Calculated properties

Q: What does r2SCAN give for Rb3ZnO3 in #12?
A: The atomic volume is 20.1 A^3/atom.

Task: estimate the r2SCAN result for SrBi2PdO6 in #146.
Answer: atomic volume 15.0 A^3/atom

Q: What does r2SCAN give for CsTcF8 in #129?
A: The atomic volume is 15.7 A^3/atom.

Q: What does r2SCAN give for Ti6In2N in #139?
A: The atomic volume is 16.1 A^3/atom.

Task: estimate the r2SCAN result for Ra2PbHfO6 in Fm-3m.
Answer: atomic volume 15.6 A^3/atom

Task: estimate the r2SCAN result for Ca4Al3Ge in #25.
Answer: atomic volume 27.4 A^3/atom

Task: estimate the r2SCAN result for Nb6CrRh in #139.
Answer: atomic volume 16.7 A^3/atom

Q: What does r2SCAN give for RbPdU2S4 in Cmcm?
A: The atomic volume is 24.5 A^3/atom.

Q: What does r2SCAN give for Sr7In3N2 in #65?
A: The atomic volume is 30.0 A^3/atom.

Q: What does r2SCAN give for Cs2RbCaF5 in Immm?
A: The atomic volume is 22.4 A^3/atom.

Task: estimate the r2SCAN result for RuAsP in P2/m.
Answer: atomic volume 15.7 A^3/atom

Q: What does r2SCAN give for BaPdPtSn2 in P4/nmm?
A: The atomic volume is 24.3 A^3/atom.